Simulation summary

When a neutral Bi vacancy in YAuBi2 in P4/mmm (32-atom cell, from the pure elements) is calculated with vdW-DF-cx (remark: doubtful: it includes the strain energy of another functional's geometry), the formation energy is 1.01 eV.

We ran r2SCAN on a neutral F monovacancy (next to 1 Al and 1 Mg) in weberite (AlMgNa₂F₇) (pure-element reservoirs, 44-atom supercell) and found that its formation energy is 7.05 eV.

We ran PET-OMAD-S (machine-learned potential) on a neutral N interstitial in Bi₅GaBa₂ in I4mm (pure-element reservoirs, 32-atom supercell) and found that its formation energy is 1.23 eV.

We ran PBEsol on a neutral Co monovacancy in Co₄MnY in F4̄3m (pure-element reservoirs, 24-atom supercell) and found that its formation energy is 1.57 eV.

We ran PET-OMat-S (machine-learned potential) on neutral antisite Sn on the Ge sublattice (site 6 of 6) in ordered Sn₀.₂₅Ge₀.₇₅ in R3m (32-atom cell, Ge-rich growth conditions) and found that its formation energy is 0.14 eV.

When a neutral In vacancy in Ti2InN in R3m (28-atom cell, from the pure elements) is calculated with SOGGA (remark: doubtful: it includes the strain energy of another functional's geometry), the formation energy is 2.18 eV.

We ran HSE06 on a neutral Zn-on-Si antisite in Y3PdZn3Si2 in P31m (27-atom cell, from the pure elements) (remark: doubtful: it includes the strain energy of another functional's geometry) and found that its formation energy is 1.23 eV.

We ran PBEsol on a neutral O monovacancy (site 4 of 8) in Ag₂Te₃Mo₃O₁₆ in C2 (pure-element reservoirs, 24-atom supercell) and found that its formation energy is 2.37 eV.

We ran PBEsol on a neutral Ga monovacancy (site 3 of 3) in ordered YGa₀.₇₅Al₀.₂₅ in Pmm2 (pure-element reservoirs, 32-atom supercell) and found that its formation energy is 2.37 eV.

When a neutral H interstitial in AlAg₂NaF₆ in R3̄ (pure-element reservoirs, 30-atom supercell) is calculated with PBEsol, the formation energy is 1.26 eV.

We ran HSE06 on a neutral Pt vacancy (site 1 of 3) in La2Pt4AuSn3 in P-4m2 (30-atom cell, from the pure elements) (remark: doubtful: it includes the strain energy of another functional's geometry) and found that its formation energy is 0.93 eV.

We ran PET-MAD-S 1.6 (machine-learned potential) on neutral antisite In on the Ga sublattice (site 1 of 4) in Al₃Ga₄InN₈ in P3m1 (pure-element reservoirs, 48-atom supercell) and found that its formation energy is 1.48 eV.